Simulation summary

compound, symmetry, functional, heat of formation [eV per atom]
Hf2GaB6, "P6/mmm, #191", MACE-MPA-0 (machine-learned potential), -0.48
ordered NaMg0.5Zn0.5BN2, "C222, #21", RPA@r2SCAN, -0.60